{"compound": "Rh3Zr3Hf2", "space_group": "Immm", "system": "(100) facet, 5.1 Å thick", "method": "DFT (r2SCAN)", "remark": "doubtful: it includes the strain energy of another functional's geometry", "surface energy σ [J m-2]": 2.21}
{"compound": "Au4SrBa", "space_group": "P6/mmm", "system": "(11-20) facet, 4.8 Å thick", "method": "hybrid DFT (HSE06)", "remark": "doubtful: it includes the strain energy of another functional's geometry", "surface energy σ [J m-2]": 0.71}
{"compound": "ZnPt4Fe", "space_group": "P4/mmm", "system": "(110) facet, 7.7 Å thick", "method": "hybrid DFT (HSE06)", "remark": "doubtful: it includes the strain energy of another functional's geometry", "surface energy σ [J m-2]": 1.92}
{"compound": "AuAg5Zn6", "space_group": "Cmmm", "system": "(010) surface, 19.7 Å film", "method": "DFT (PBEsol)", "surface energy σ [J m-2]": 1.07}
{"compound": "ZnRu2Y3", "space_group": "P4/mmm", "system": "(110) facet, 4.8 Å thick", "method": "BEEF-vdW", "remark": "doubtful: it includes the strain energy of another functional's geometry", "surface energy σ [J m-2]": 1.30}
{"compound": "Ir2TaScCa", "space_group": "I-4m2", "system": "(100) facet, 4.3 Å thick", "method": "DFT (PBEsol)", "surface energy σ [J m-2]": 1.57}
{"compound": "double perovskite CaBa2TeO6", "system": "(110) facet, 11.8 Å thick", "method": "PET-OMAD-S+D3(BJ) (machine-learned potential)", "surface energy σ [J m-2]": 1.46}
{"compound": "Y4CTe2", "space_group": "C2/m", "system": "(110) facet, 10.9 Å thick", "method": "DFT (r2SCAN)", "surface energy σ [J m-2]": 1.03}